Calculations on the (110) surface of TaNbWRu (F-43m) (4.5 Å film) with GGA-PBEsol yield a DOS within ~0.2 eV of E_F of 1.080 states/eV per atom.
Calculations on CuGa2Te4 (I-42m) with HSE yield a DOS within ~0.2 eV of E_F of 0.409 states/eV per atom.
With GGA-PBEsol, we obtain for the (001) surface of AgCu3In (P-1) (6.1 Å film) (remark: doubtful) a DOS within ~0.2 eV of E_F of 0.385 states/eV per atom.
Calculations on the (0001) surface of Zr3In (P63/mmc) (10.3 Å film) with GGA-PBEsol yield a DOS within ~0.2 eV of E_F of 1.553 states/eV per atom.
With BEEF-vdW, we obtain for the (100) surface of Ti4Co (I4/m) (3.5 Å film) a DOS within ~0.2 eV of E_F of 1.344 states/eV per atom.
Calculations on a (001) surface slab of AlSn4 (about 13 Å thick, with Ge for the outermost Sn) with GGA-PBEsol yield a DOS within ~0.2 eV of E_F of 0.528 states/eV per atom.
Calculations on the (10-10) surface of MnCo (P-3m1) (4.2 Å film) with AM05 (remark: doubtful) yield a DOS within ~0.2 eV of E_F of 1.464 states/eV per atom, a spin polarization near E_F of -15.44 % and a maximum local spin moment of 1.906 μ_B.
Calculations on the (10-10) surface of Co3Pd (P63/mmc) (8.9 Å film) with GGA-PBEsol yield a DOS within ~0.2 eV of E_F of 0.852 states/eV per atom, a spin polarization near E_F of -62.44 % and a maximum local spin moment of 1.934 μ_B.
With GGA-PBEsol, we obtain for the (010) surface of Sc6SiSe5 (C2/m) (5.7 Å film) a DOS within ~0.2 eV of E_F of 0.439 states/eV per atom.
With GGA-PBEsol, we obtain for the (101) surface of Sc5Cu4Al (P4/mmm) (12.6 Å film) (remark: doubtful) a DOS within ~0.2 eV of E_F of 0.873 states/eV per atom.
Calculations on CoPd4Al5 (P4/mmm) with HISS yield a DOS within ~0.2 eV of E_F of 0.231 states/eV per atom, a spin polarization near E_F of -4.91 % and a maximum local spin moment of 1.595 μ_B.
With SOGGA, we obtain for the (110) surface of PtCu2Al (F-43m) (8.4 Å film) (remark: doubtful) a DOS within ~0.2 eV of E_F of 0.300 states/eV per atom.
Calculations on Cr3Rh4 (C2/m) with MS-PBEl yield a DOS within ~0.2 eV of E_F of 1.074 states/eV per atom.
With BLYP, we obtain for a (101) surface slab of Ca3La4 (about 11 Å thick ({771} on the underlying cubic axes)) a DOS within ~0.2 eV of E_F of 1.406 states/eV per atom.
Calculations on CoMoP2 (P63/mmc) with HSE (remark: doubtful) yield a DOS within ~0.2 eV of E_F of 0.375 states/eV per atom.
With r²SCAN, we obtain for the (001) surface of Sc2Pd2Ga (Immm) (11.5 Å film) a DOS within ~0.2 eV of E_F of 0.601 states/eV per atom.
With GGA-PBEsol, we obtain for a (010) surface slab of AgIn5 (about 13 Å thick, with Pb for the outermost In) (remark: doubtful) a DOS within ~0.2 eV of E_F of 0.485 states/eV per atom.
With HSE, we obtain for the (010) surface of Nb3WMo6 (P21/m) (9.0 Å film) a DOS within ~0.2 eV of E_F of 0.584 states/eV per atom.
Calculations on the (110) surface of AuAg4Zn4 (I4/mmm) (6.2 Å film) with AM05 yield a DOS within ~0.2 eV of E_F of 0.345 states/eV per atom.
With HSE, we obtain for the (100) surface of SrIrSi (P4/nmm) (12.2 Å film) a DOS within ~0.2 eV of E_F of 0.543 states/eV per atom.
With LDA, we obtain for the (11-20) surface of ordered W0.5Mo0.5Ge (P-6m2) (11.1 Å film) a DOS within ~0.2 eV of E_F of 0.458 states/eV per atom.
With GGA-PBEsol, we obtain for the (110) surface of Ni4AgAl5 (P4/mmm) (8.1 Å film) a DOS within ~0.2 eV of E_F of 0.468 states/eV per atom.
With r²SCAN+D3(BJ)-ATM, we obtain for the (10-10) surface of Sc4IrCu2Zn (R-3m) (5.3 Å film) a DOS within ~0.2 eV of E_F of 0.818 states/eV per atom.
With HISS+SOC, we obtain for the (100) surface of BaZn2AlGe (I4mm) (11.1 Å film) a DOS within ~0.2 eV of E_F of 0.260 states/eV per atom.
With HISS, we obtain for the (001) surface of Zr6NbRh5 (Immm) (20.6 Å film) a DOS within ~0.2 eV of E_F of 0.488 states/eV per atom.
With rev-vdW-DF2, we obtain for the (11-20) surface of IrPd2Sn4 (R-3m) (10.5 Å film) a DOS within ~0.2 eV of E_F of 0.459 states/eV per atom.
Calculations on a (10-10) surface slab of AuGa (about 10 Å thick, with In for the outermost Ga) with BEEF-vdW yield a DOS within ~0.2 eV of E_F of 0.418 states/eV per atom.
With HSEsol, we obtain for the (001) surface of FeZn2 (I41/amd) (10.9 Å film) a DOS within ~0.2 eV of E_F of 0.260 states/eV per atom, a spin polarization near E_F of 6.26 % and a maximum local spin moment of 3.003 μ_B.
With r²SCAN, we obtain for W2B3 (Imm2) a DOS within ~0.2 eV of E_F of 0.249 states/eV per atom.
With r²SCAN, we obtain for the (100) surface of ReGa3 (P42/mnm) (9.7 Å film) a DOS within ~0.2 eV of E_F of 0.455 states/eV per atom.
With LDA, we obtain for the (0001) surface of Ag3In (P63/mmc) (9.5 Å film) a DOS within ~0.2 eV of E_F of 0.382 states/eV per atom.
Calculations on the (110) surface of La4AgIn (P4/mmm) (5.5 Å film) with r²SCAN yield a DOS within ~0.2 eV of E_F of 1.033 states/eV per atom.